Computed values

C₂H₂ on α-cristobalite SiO₂(101) with 4.9 single silanols per nm², coverage 0.61 per nm², reacted: C2H3O (with OH from the surface, on Si) | RPBE-D3//r²SCAN+rVV10 (remark: the same calculation in r2SCAN+rVV10 missed its lab check; other products may be lower) | reaction energy for chemisorption from the gas, with reaction at the surface (negative = exothermic): -0.68 eV